DFT results

At the HSE level, orthorhombic gallium [Cmcm] shows a D(E) averaged from about 0.4 eV below to about 0.4 eV above E_F of 0.286 states/eV per atom.
At the SOGGA level, tetragonal PtRhCo₈ [P4/m] (1 + 1 superlattice) shows a D(E) averaged from about 0.4 eV below to about 0.4 eV above E_F of 1.222 states/eV per atom, a spin polarization near E_F of -47.59 % and a maximum atom-resolved spin moment of 1.707 μ_B.